Computed values

Compound, Symmetry, System, Method, Result
rhombohedral La₃BiO₆, "R3̄, rhombohedral", -, HSE06 hybrid DFT, lattice constant a 10.22 Å; lattice constant c 11.94 Å
tetragonal ZrPd₆In, "P4/mmm, tetragonal", -, r2SCAN meta-GGA, lattice constant a 4.006 Å; lattice constant c 8.004 Å
hexagonal HfZrB₄, "P6/mmm, hexagonal", "Na_Zr center, 1 of 4 replaced", r2SCAN meta-GGA, lattice constant a 3.145 Å; lattice constant c 7.088 Å; mean distance from the doped site to its 12 nearest neighbours 2.569 Å; change in volume per atom 0.366 %
rhombohedral bismuth triselenide, "R3̄m, rhombohedral", "Sb_Se center (3-fold site), 1 of 21 replaced", r2SCAN+D3(BJ), lattice constant a 4.152 Å; lattice constant c 29.13 Å; mean distance from the doped site to its 3 nearest neighbours 2.998 Å; change in volume per atom -0.438 %
hexagonal Hf₄GeC₂Bi, "P6̄m2, hexagonal", -, r2SCAN meta-GGA, lattice constant a 3.364 Å; lattice constant c 13.86 Å; density 12.46 g/cm³; mean distance to the nearest neighbour 2.459 Å; shortest distance between two atoms 2.279 Å
hexagonal HfTiAsP, "P6̄m2, hexagonal", -, r2SCAN meta-GGA, lattice constant a 3.639 Å; lattice constant c 12.18 Å
tetragonal MnNi₃, "I4/mmm, tetragonal", -, DFT (PBEsol), lattice constant a 3.500 Å; lattice constant c 14.03 Å; density 8.923 g/cm³; mean distance to the nearest neighbour 2.470 Å; shortest distance between two atoms 2.468 Å
Hg5Zn2Se2Te5, Cm, -, DFT (PBEsol), lattice constant a 7.691 Å; lattice constant b 4.439 Å; lattice constant c 25.55 Å